DFT results

fluorine interstitial defect in a-In-Ga-O, In/Ga = 1/5, at a site where it rests at charge -1 as a fluoride ion, with F bonded to Ga at 2.03 Å, Ga at 2.09 Å, Fermi level at the conduction band minimum, against ½F2; hybrid DFT (HSE06) (remark: a learned potential made the glass; not checked against measurements; one site in one model); formation energy of the defect in the -1 charge state -3.18 eV
the reaction MoCl4* + SiI3* → MoCl3* + SiClI3* on Si-terminated Mo3Si(110); harmonic transition-state theory on RPBE//rev-vdW-DF2; log₁₀(k1/s⁻¹), forward step, per site with θ = 1 for each adsorbed reactant, T = 200 °C 0.4; log₁₀(k1/s⁻¹), forward step, per site with θ = 1 for each adsorbed reactant, T = 300 °C 2.6; log₁₀(k1/s⁻¹), forward step, per site with θ = 1 for each adsorbed reactant, T = 400 °C 4.1; log10(k_rev/s⁻¹) at 300 °C, per site at unit coverages 1.3
alpha-ThSi2-type LaSi2, r2SCAN structure; HSE06 + Boltzmann transport with a constant relaxation time (remark: the same calculation in r2SCAN missed its lab check on Hall coefficients for a constant mean free path); low-field ordinary Hall constant at 295 K for a field applied along the a direction (positive if hole-like) -2.04 ×10⁻¹⁰ m³/C; ordinary Hall coefficient R0 in the low-field limit (T = 295 K, H ∥ c, negative for electrons) 1.17 ×10⁻¹⁰ m³/C; directionally averaged low-field Hall coefficient R0 at T = 295 K -0.973 ×10⁻¹⁰ m³/C
the gas-phase dissociation Sn(iPr)(NMe2)2⁺ → Sn(iPr)(NMe2) + NMe2⁺; ωB97M-V//ωB97X-D3(BJ) (remark: not checked against measurements; a ground state's spin is unsure; the ion is taken intact, though it has a lower isomer); dissociation energy D_0 3.95 eV
the third transition state in the aqueous cleavage of the Si-N bond of Si(NH2)2F-NHSiH3 (a cluster model of silicon nitride) by HF2⁻, 1 further explicit water, etchant at 1 mol/L, associative path; at this point: Si-F forms; ωB97M-V/SMD//B3LYP-D4; Wiberg bond index of the Si–N bond to the leaving group 0.66; q_IAO(central Si) 1.85 e; q_IAO(leaving N) -1.21 e; Si-F Wiberg bond order (forming bond) 0.17
gas-phase reaction Mo(Me-amd)3 + H2 → MoH(Me-amd)2 + HMe-amd, Me-amd: N,N'-dimethylacetamidinato; ωB97M-V//PBE0-D3(BJ) (remark: not checked against measurements; oxidative addition wasn't searched); Δ‡H (one step, 298 K, from separated reactants) 152.4 kJ/mol; ΔG‡ (298 K, 1 bar), one step, relative to separated reactants 194 kJ/mol; ΔG‡ (500 K, 1 bar), one step, relative to separated reactants 221 kJ/mol; ΔG‡ (700 K, 1 bar), one step, relative to separated reactants 249 kJ/mol
bare Ru(0001), F atom (bonded to Mo) of intact adsorbed MoF6, coverage 0.99 per nm²; PBEsol ΔSCF on r2SCAN+rVV10 geometries (remark: not checked against measurements; at best metastable, as a reacted form is lower); F 1s binding energy shift relative to F bonded to Mo in gas-phase MoF6 (work function of the adsorbate-free surface added) -4.94 eV
amorphous In-Ga-Zn oxide (In:Ga:Zn = 1:3:6), Ga atom (bonded to 4 O at 1.81 to 1.87 Å), defect-free, quenched sample 4; LAK on r2SCAN geometries (remark: such values missed their lab check; a learned potential made the glass); ⁷¹Ga NMR quadrupolar coupling parameter C_Q 6.5 MHz